Calculated properties

crystal  case  theory  remark  result
amorphous Ge–As–Te–Se (39 at.% Ge, 7 at.% As, 30 at.% Te and 24 at.% Se)  -  r²SCAN  a learned potential made the glass  static relative permittivity εr 18.761
amorphous AlO (atomic ratio Al:O = 40:60)  Ir dopant on an Al site, mean over sites  HSE  this method missed its lab check; a learned potential made the glass; often inside a band  vertical CTL (+1 → +2) vs. VBM -0.49 eV; EC − Et, vertical transition +1 → +2 5.95 eV; vertical CTL (0 → -1) vs. VBM 5.29 eV; EC − Et, vertical transition 0 → -1 0.17 eV; vertical CTL (-1 → -2) vs. VBM 6.06 eV; EC − Et, vertical transition -1 → -2 -0.60 eV